* monoclinic ZrO2 (P21/c), Se on O's site, charge +1, spin 1/2, on the O site with 3 Zr at a mean 2.09 Å, about C1 symmetry, nucleus: O with 3 Zr at 2.06 to 2.27 Å, 2.42 Å from the atom with the most spin: r2SCAN on HSE06 geometries (remark: this charge is never the stable one) quadrupole coupling eQVzz/h of ¹⁷O -2.19 MHz, net spin on the atom (in its Voronoi cell) 0.219 electrons